Calculated properties

Formula  Symmetry  Case  Method  Remark  Result
chalcopyrite InLiTe2  -  -  r2SCAN+rVV10  -  bulk modulus 28 GPa
Zr4Hf2Tl3N4  P-6m2  (0001) slab  DFT (r2SCAN)  -  γ_surf 0.59 J m⁻²
Nb2Fe3Co9P7  P-6  double counting: fixed, kelvin: 600  r2SCAN+DMFT at 600 K with a fixed double counting, paramagnetic  -  charge gap of the paramagnetic DMFT solution 0.0 eV
TiBe2O4  R-3  neutral O vacancy  DFT (r2SCAN)  -  total magnetic moment difference (cell with one vacancy minus perfect cell) 0.00 μ_B
In2Ti4N5  R-3m  neutral In vacancy  DFT (r2SCAN)  -  total magnetic moment difference (cell with one vacancy minus perfect cell) 0.00 μ_B
ordered PdIn0.5Al0.5  P63/mmc  -  DFT (r2SCAN)  -  heat of formation -0.68 eV atom⁻¹
NiSrO3  P63cm  -  r2SCAN+U  -  volume per atom 12.0 A^3/atom
LaPd4B  P6/mmm  -  DFT (r2SCAN)  -  magnetic moment 0.00 μB per atom
Ti6Mg21O26  Fm-3m  -  DFT (r2SCAN)  -  calculated bandgap energy 0.33 eV
Be3ZnCd4S8  Pc  -  r2SCAN+rVV10  -  E 83 GPa
In12ZnEuSe7S7  R3  -  r2SCAN+rVV10  the magnetic order is undecided  largest local moment 6.86 μ_B; saturation magnetisation μ_0M_s 0.10 T; min(E_non-FM) − EFM 0.0 meV per magnetic atom
Al2Os2Hf  I4/mmm  (110) slab  DFT (r2SCAN)  -  γ_surf 2.57 J m⁻²